Simulation summary

## (001)-oriented polar orthorhombic HfO2 (space group Pca2_1) between short-circuited (110)-oriented molybdenum electrodes, 8 cation planes thick, bcc Mo strained to fit the film, abrupt single-domain model, polarization counted from cubic fluorite, with 1/2 O removed for each outermost cation at its top interface, polarized toward the top interface
r2SCAN+rVV10 results
remark: not checked against measurements
out-of-plane zero-field polarization of the structure in the film's middle (counted from cubic fluorite): 48.0 μC/cm²
electric displacement field in the film's middle: 46.1 μC/cm²
out-of-plane strain in the film's middle (relative to the bulk at the same in-plane lattice): 0.1 %
mean out-of-plane polar cation-anion offset in the bulk: 0.29 Å

## shorted HfO2-based FeCAP (Pca21 phase, (111) orientation) with Cr(111) electrodes, abrupt single-domain model, 6 cation planes across the film, bcc Cr lattice-matched to the film by strain, cubic fluorite as the polarization reference
r2SCAN+rVV10 results
remark: not checked against measurements; the electrode is strained by up to 5.6%
out-of-plane zero-field polarization of the structure in the film's middle (counted from cubic fluorite): 37.8 μC/cm²
out-of-plane strain in the film's middle (relative to the bulk at the same in-plane lattice): -0.1 %

## a shorted capacitor of wurtzite Ga0.67Sc0.33N (0001) between N-ended VN(111) electrodes, 8 cation planes thick, ordered alloy with zigzag chains of the rarer cation, rock-salt VN strained to fit the film, abrupt single-domain model
r2SCAN+rVV10 results
remark: not checked against measurements; an electrode reconstructed
out-of-plane zero-field polarization of the structure in the film's middle (counted from the layered hexagonal structure): 112.5 μC/cm²
electric displacement field in the film's middle: 111.4 μC/cm²
out-of-plane strain in the film's middle (relative to the bulk at the same in-plane lattice): -0.1 %

## (001)-oriented polar orthorhombic Hf0.5Zr0.5O2 (space group Pca2_1) between short-circuited (110)-oriented molybdenum electrodes, 8 cation planes thick, ordered alloy, bcc Mo strained to fit the film, single domain, polarization counted from cubic fluorite, with In in place of all the outermost cations and 1/2 O removed for each outermost cation at its top interface, polarized toward the top interface
r2SCAN+rVV10 results
remark: not checked against measurements; an interface reacted
out-of-plane zero-field polarization of the structure in the film's middle (counted from cubic fluorite): 60.0 μC/cm²
electric displacement field in the film's middle: 61.5 μC/cm²
out-of-plane strain in the film's middle (relative to the bulk at the same in-plane lattice): -0.2 %

## shorted Hf0.5Zr0.5O2-based FeCAP (Pca21 phase, (111) orientation) with Ir(111) electrodes, 6 cation planes thick, ordered alloy, fcc Ir strained to fit the film, abrupt single-domain model, polarization counted from cubic fluorite, with 1/2 O removed for each outermost cation at its top interface, polarized toward the top interface
r2SCAN+rVV10 results
remark: not checked against measurements
out-of-plane zero-field polarization of the structure in the film's middle (counted from cubic fluorite): 31.4 μC/cm²
electric displacement field in the film's middle: 31.1 μC/cm²
out-of-plane strain in the film's middle (relative to the bulk at the same in-plane lattice): 0.0 %
mean out-of-plane polar cation-anion offset in the bulk: 0.17 Å